Formula  Symmetry  System  Functional  Result
β-TaRu  -  pressure: 4.5 GPa  PBEsol  density of states within about 0.2 eV of the Fermi energy 1.502 states/eV per atom; average vF 3.555 10⁵ m/s
CoNi3Cu2  P3m1  +2.4% uniaxial strain along [11-20], other dimensions held  PBEsol  density of states within about 0.2 eV of the Fermi energy 1.009 states/eV per atom; spin polarization around the Fermi energy -63.03 %; maximum local spin moment 1.686 Bohr magnetons; applied uniaxial stress (σ > 0 for tension) 7.790 GPa